First-principles data

With PBEsol+SOC, we obtain for antimony-site lead (8-fold site) in ytterbium manganese antimonide (YbMnSb2) (#129) (substitution level 1/16) (remark: doubtful; 4f moments left out) a total spin magnetic moment of the cell of 0.838 μ_B, a maximum atom-resolved spin moment of 3.546 μ_B and a magnitude of the largest atomic orbital magnetic moment of 0.055 μ_B.

With hybrid DFT (HSE06), we obtain for Ge substituting for Bi in LaBiO2Te (I4mm) (1 in 5) (remark: doubtful) a total spin magnetic moment of the cell of 0.000 μ_B and a maximum atom-resolved spin moment of 0.000 μ_B.

Calculations on aluminum-site cobalt in RuAl2 intermetallic (#139) (substitution level 1/32) with r2SCAN+rVV10 (remark: doubtful: the moment doesn't fit the electron count, so bands are partly filled on this k-mesh) yield a total spin magnetic moment of the cell of 0.707 μ_B and a maximum atom-resolved spin moment of 1.450 μ_B.

Calculations on a neutral Al vacancy (site 1 of 4) in Al7P2As5 (I-4m2) (70-atom cell) with DFT (r2SCAN) yield a total spin magnetic moment of the cell of 3 μ_B and a maximum atom-resolved spin moment of 0.319 μ_B.

Calculations on Co substituting for Al (site 2 of 2) in D022 NbAl3 (I4/mmm) (1 in 27) with r2SCAN+rVV10 (remark: doubtful) yield a total spin magnetic moment of the cell of 2.424 μ_B.

With hybrid DFT (HSE06), we obtain for Zr substituting for Cu in Cu2ZnSnS4 (I-42m) (1 in 10) (remark: doubtful) a total spin magnetic moment of the cell of 0.250 μ_B and a maximum atom-resolved spin moment of 0.029 μ_B.

Calculations on silicon-site boron in Zn2SiO5 (#44) (substitution level 1/4) with DFT (LDA) (remark: doubtful) yield a total spin magnetic moment of the cell of 0.029 μ_B and a maximum atom-resolved spin moment of 0.209 μ_B.

Calculations on a neutral magnesium monovacancy (site 1 of 3) in magnesium cadmium sulfide (MgCdS2) (#156) (supercell of 48 atoms) with DFT (PBEsol) (remark: doubtful: the moment doesn't fit the electron count, so bands are partly filled on this k-mesh) yield a total spin magnetic moment of the cell of 1.761 μ_B and a maximum atom-resolved spin moment of 0.364 μ_B.

With rVV10, we obtain for sulfur-site nitrogen (site 2 of 4) in MnSb2S4 (#2) (substitution level 1/16) (remark: not the ground state) a total spin magnetic moment of the cell of 19 μ_B and a maximum atom-resolved spin moment of 4.253 μ_B.

With AM05, we obtain for Cd substituting for Al in YAlGeO5 (Pbam) (1 in 4) (remark: doubtful) a total spin magnetic moment of the cell of 0.499 μ_B and a maximum atom-resolved spin moment of 0.082 μ_B.

With r2SCAN+rVV10, we obtain for oxygen-site nitrogen in NaLiSeO4 (#82) (6.25% N-doped) a total spin magnetic moment of the cell of 1 μ_B and a maximum atom-resolved spin moment of 0.584 μ_B.

With DFT (LDA), we obtain for Re substituting for Mg in wolframite-type MgWO4 (P2/c) (1 in 4) a total spin magnetic moment of the cell of 0.990 μ_B and a maximum atom-resolved spin moment of 0.775 μ_B.

Calculations on N substituting for O in LaYO3 (P6/mmm) (1 in 18) with DFT (LDA) yield a total spin magnetic moment of the cell of 1 μ_B.

With DFT (r2SCAN), we obtain for Hf substituting for Mg in rock-salt MgSe (Fm-3m) (1 in 16) (remark: doubtful: the moment doesn't fit the electron count, so bands are partly filled on this k-mesh) a total spin magnetic moment of the cell of 1.773 μ_B and a maximum atom-resolved spin moment of 0.947 μ_B.

Calculations on Au substituting for Se (site 1 of 2) in epsilon-InSe (P-6m2) (1 in 16) with optB88-vdW (remark: doubtful) yield a total spin magnetic moment of the cell of 0.946 μ_B.

Calculations on a neutral Sc-on-Ga antisite in Sc3Co2Ga (P4/mmm) (24-atom cell) with DFT (PBEsol) (remark: doubtful) yield a total spin magnetic moment of the cell of 2.991 μ_B.

With DFT (PBEsol), we obtain for a neutral nitrogen monovacancy (site 5 of 5) in Ga2B3N5 (#8) (supercell of 30 atoms) (remark: doubtful) a total spin magnetic moment of the cell of 0.500 μ_B and a maximum atom-resolved spin moment of 0.035 μ_B.

With DFT (r2SCAN), we obtain for a neutral native indium interstitial in cesium potassium indium chloride (CsK2InCl6) (#146) (supercell of 40 atoms) a total spin magnetic moment of the cell of 1 μ_B and a maximum atom-resolved spin moment of 0.363 μ_B.

Calculations on neutral interstitial hydrogen in rubidium carbide (RbC) (#62) (supercell of 32 atoms) with DFT (r2SCAN) yield a total spin magnetic moment of the cell of 1 μ_B and a maximum atom-resolved spin moment of 0.163 μ_B.

With DFT (LDA), we obtain for calcium-site tungsten in triclinic CaGe2O5 (substitution level 1/4) (remark: doubtful: the moment doesn't fit the electron count, so bands are partly filled on this k-mesh) a total spin magnetic moment of the cell of 2.85 μ_B and a maximum atom-resolved spin moment of 1.943 μ_B.

Calculations on sulfur-site arsenic in cesium lanthanum sulfide (CsLaS2) (#166) (substitution level 1/14) with SCAN yield a total spin magnetic moment of the cell of 1 μ_B and a maximum atom-resolved spin moment of 0.337 μ_B.

Calculations on Ir substituting for Fe in FeGa3 (P42/mnm) (1 in 8) with r2SCAN+rVV10 (remark: doubtful) yield a total spin magnetic moment of the cell of 1 μ_B and a maximum atom-resolved spin moment of 0.888 μ_B.

Calculations on sulfur-site chlorine in Cu2Al2STe3 (#5) (substitution level 1/4) with B3LYP (remark: doubtful) yield a total spin magnetic moment of the cell of 0.500 μ_B and a maximum atom-resolved spin moment of 0.067 μ_B.

Calculations on a neutral bromine monovacancy (6-fold site) in Rb2GeClBr3 (#71) (supercell of 35 atoms) with DFT (r2SCAN) yield a total spin magnetic moment of the cell of 0.999 μ_B and a maximum atom-resolved spin moment of 0.143 μ_B.